Calculations on ZrCuAgSi2 (F222) with optPBE-vdW yield a N(E) within ~0.4 eV of EF of 0.316 states/eV per atom and an enthalpy of mixing ΔH_mix from the I4/mmm end members ZrCu2Si2 and ZrAg2Si2 of 34.51 meV/atom.

With DFT-PBEsol, we obtain for a neutral W vacancy (next to 7 Ta and 1 W) in Ta13W3 (Amm2) (32-atom cell) a N(E) within ~0.4 eV of EF of 1.118 states/eV per atom.

Calculations on monoclinic NbZr5C6 (C2/m, #12) with r2SCAN+D3(BJ) yield a N(E) within ~0.4 eV of EF of 0.196 states/eV per atom.

Calculations on ZrPdAs (P31m) with MS-B86bl (remark: doubtful: the average over energy may be far from the value at the Fermi level itself, and can even change the other way) yield a N(E) within ~0.4 eV of EF of 0.575 states/eV per atom.

With DFT-r2SCAN, we obtain for Rb2PdAgF6 (I4/mmm) a N(E) within ~0.4 eV of EF of 0.240 states/eV per atom.

With DFT-r2SCAN, we obtain for a neutral La vacancy in La2PtAu3Al4 (P-4m2) (30-atom cell) a N(E) within ~0.4 eV of EF of 0.508 states/eV per atom.

With DFT-r2SCAN, we obtain for a neutral niobium monovacancy (V_Nb) (12-fold site) in trigonal FeNb6As2 (P31m, #157) (27 atoms/cell) a N(E) within ~0.4 eV of EF of 0.620 states/eV per atom.

With DFT-PBEsol, we obtain for a neutral manganese monovacancy (V_Mn) in orthorhombic MnCuSrSe3 (Cmcm, #63) (36 atoms/cell) a N(E) within ~0.4 eV of EF of 0.382 states/eV per atom, a spin polarization around the Fermi energy of 54.10 %, a total spin magnetic moment of the cell of 17.25 μ_B and a largest on-site spin moment of 3.735 μ_B.

With DFT-PBEsol, we obtain for neutral hafnium on the zinc site (Hf_Zn) (site 1 of 3) in orthorhombic Zn3AuHf4 (Pmm2, #25) (32 atoms/cell) a N(E) within ~0.4 eV of EF of 0.890 states/eV per atom.

With DFT-r2SCAN, we obtain for a ruthenium substitutional on manganese (Ru_Mn) in rhombohedral Ga4Mn (R-3m, #166) (on 1 of 6 sublattice sites) a N(E) within ~0.4 eV of EF of 0.291 states/eV per atom, a spin polarization around the Fermi energy of 8.68 %, a total spin magnetic moment of the cell of 0.298 μ_B and a largest on-site spin moment of 2.188 μ_B.

Calculations on neutral interstitial oxygen (O_i) in hexagonal Pd4V3 (P6/mmm, #191) (28 atoms/cell) with DFT-HSE06 yield a N(E) within ~0.4 eV of EF of 0.594 states/eV per atom.

Calculations on RuNi3Si4 (R3) with MVS yield a N(E) within ~0.4 eV of EF of 0.281 states/eV per atom.

With HSEsol, we obtain for a bismuth substitutional on vanadium (Bi_V) in A15 AuV3 (on 1 of 24 sublattice sites) a N(E) within ~0.4 eV of EF of 0.772 states/eV per atom.

Calculations on rhombohedral Sn2Pd3Ca2 (R3m, #160) with DFT-HSE06 yield a N(E) within ~0.4 eV of EF of 0.435 states/eV per atom.

Calculations on a palladium substitutional on copper (Pd_Cu) in cubic Cu2YMg (Fm-3m, #225) (6.25% Pd-doped) with DFT-PBEsol yield a N(E) within ~0.4 eV of EF of 0.636 states/eV per atom.

Calculations on a neutral Ir vacancy in Y2VIr3 (R-3m) (24-atom cell) with DFT-PBEsol yield a N(E) within ~0.4 eV of EF of 0.650 states/eV per atom.

With DFT-PBEsol, we obtain for monoclinic Ni5As (C2/m, #12) a N(E) within ~0.4 eV of EF of 1.292 states/eV per atom.

With DFT-HSE06, we obtain for hexagonal SnAl3PdMg3Ge (P-6, #174) a N(E) within ~0.4 eV of EF of 0.186 states/eV per atom, a maximum phonon frequency at Γ (simulation cell) of 306.2 cm⁻¹ and an enthalpy of mixing ΔH_mix from the P-62m end members Mg3PdAl3Ge2 and Mg3PdAl3Sn2 of 8.298 meV/atom.

Calculations on monoclinic Al5Cu2Ru2Ni (Cm, #8) with optB86b-vdW yield a N(E) within ~0.4 eV of EF of 0.474 states/eV per atom.

Calculations on a zinc substitutional on aluminum (Zn_Al) in orthorhombic AlPdPt (Pnma, #62) (on 1 of 8 sublattice sites) with DFT-PBEsol yield a N(E) within ~0.4 eV of EF of 0.345 states/eV per atom.

With DFT-HSE06, we obtain for a neutral germanium monovacancy (V_Ge) in trigonal Au6Ba2Ge3 (P31m, #157) (33 atoms/cell) a N(E) within ~0.4 eV of EF of 0.299 states/eV per atom.

Calculations on neutral vanadium on the tungsten site in cubic WV3 (Fm-3m, #225) (32 atoms/cell) with BEEF-vdW (remark: doubtful: the average over energy may be far from the value at the Fermi level itself, and can even change the other way) yield a N(E) within ~0.4 eV of EF of 1.419 states/eV per atom.

Calculations on rhombohedral HgMgF2 (R-3m, #166) with DFT-HSE06 yield a N(E) within ~0.4 eV of EF of 0.059 states/eV per atom.

Calculations on neutral interstitial oxygen (O_i) in orthorhombic AlAu2Sr2 (Fdd2, #43) (30 atoms/cell) with DFT-PBEsol yield a N(E) within ~0.4 eV of EF of 0.516 states/eV per atom.

With DFT-PBEsol, we obtain for a molybdenum substitutional on strontium (Mo_Sr) in orthorhombic Cu2SrO3 (Cmmm, #65) (on 1 of 6 sublattice sites) a N(E) within ~0.4 eV of EF of 0.371 states/eV per atom, a spin polarization around the Fermi energy of 10.17 % and a largest on-site spin moment of 1.030 μ_B.

Calculations on triclinic PdNiPt2S8 (P-1, #2) with r2SCAN+D3(BJ) yield a N(E) within ~0.4 eV of EF of 0.248 states/eV per atom, a G_Hill of 32.66 GPa, a VRH-averaged elastic modulus E of 79.66 GPa, an enthalpy of mixing ΔH_mix from the C2/m end members PtNiS4 and PtPdS4 of 2.123 meV/atom and a VRH Poisson's ratio of 0.219.

With vdW-DF, we obtain for tetragonal LaMg2Si2 (I4/mmm, #139) a N(E) within ~0.4 eV of EF of 0.435 states/eV per atom.

With DFT-PBEsol, we obtain for a neutral Cu interstitial in BaAg2IrF8 (P2/m) (36-atom cell) a N(E) within ~0.4 eV of EF of 0.446 states/eV per atom, a spin polarization around the Fermi energy of -30.87 %, a total spin magnetic moment of the cell of 1.995 μ_B and a largest on-site spin moment of 0.384 μ_B.

Calculations on orthorhombic InZr3N (Cmcm, #63) with WC yield a N(E) within ~0.4 eV of EF of 0.607 states/eV per atom.

Calculations on neutral interstitial iron (Fe_i) in orthorhombic FeTi3 (Cmcm, #63) (24 atoms/cell) with DFT-PBEsol yield a N(E) within ~0.4 eV of EF of 1.130 states/eV per atom.

Calculations on an indium substitutional on gold (In_Au) (site 2 of 2) in orthorhombic AgAu2Sr5 (Fmmm, #69) (on 1 of 8 sublattice sites) with DFT-HSE06 yield a N(E) within ~0.4 eV of EF of 0.587 states/eV per atom.

Calculations on Ti3WCo2 (P4/mmm) with DFT-HSE06 yield a N(E) within ~0.4 eV of EF of 0.598 states/eV per atom.